First-principles data

transition-state theory on r²SCAN+rVV10 run on amorphous HfO₂ with 6.7 OH/nm², reaction O-H* + Hf(NEtMe)4 → O-Hf(NEtMe)3* + HNEtMe (Hf(NEtMe)4 = tetrakis(ethylmethylamido)hafnium) at a full inhibitor layer of (dimethylamino)trimethylsilane (bound by SiMe3(NMe2) + H* → SiC3H9* + C2H7N; 2.5 per nm²), less one molecule per cell,, 1.19 nm² supercell, gas pressure 10 Pa (remark: not checked against measurements; from a constrained structure, not a true saddle; one patch of a glass that a learned potential made; the top may be a constrained point on the way into the layer; with estimated vibrations) finished: decadic logarithm of the reverse reaction rate constant, k in s⁻¹, at 250 °C = 3.1, log10 of the reaction probability per impingement at T = 250 °C = -7.0
transition-state theory on optB88-vdW//r²SCAN+rVV10 run on bare TiN(100), reaction RuO4 → RuO3* + O* at a full inhibitor layer of benzaldehyde (bound by benzaldehyde → benzaldehyde*; 2.2 per nm²), less one molecule per cell,, 1.78 nm² cell, gas at 10 Pa (remark: not checked against measurements; from a constrained structure, not a true saddle; its electronic state is in doubt; other bonds change too; with estimated vibrations) finished: decadic logarithm of the reverse reaction rate constant, k in s⁻¹, at 250 °C = -2.4